Computed values

Calculations on an H on metal at interstitial H (charge -1) in amorphous oxide of In and Ga in the atomic ratio 1:1 with LAK on r2SCAN geometries (remark: such values missed their lab check, which had only other elements; a learned potential made the glass; some sites include a lasting rearrangement of the glass; most sites probably have a lower form) yield a site-averaged ²H quadrupolar coupling magnitude abs(C_Q) over 7 sites bonded to 2 In of 0.061 MHz and a mean absolute value of C_Q(H-2) over the 14 sites bonded to 1 In plus 1 Ga of 0.083 MHz.